Calculated properties

Compound  Space group  System  Theory  Magnetic moment per atom [Bohr magnetons per atom]
VTa2NbS8  Pmmm  -  DFT (r2SCAN)  0.17
Al5Co2MnPtNi  No. 6  on the lattice of Fe5Co2MnPtNi  DFT-PBE  0.11
Sn7CuO8  No. 8  -  rev-vdW-DF2  0.06
K2MnNiF6  R3m  -  DFT (r2SCAN)  0.20
NbMn2Al  No. 225  on the lattice of VMn2Al  DFT-PBEsol  0.48
Mn2TlO4  No. 62  -  DFT (r2SCAN)  1.00
CoAgAl  P3m1  +2.4% biaxial strain in the (0001) plane, other dimensions held  DFT (r2SCAN)  0.53
SrMgNi4O8  No. 119  spins ferromagnetic  PBEsol+U  0.29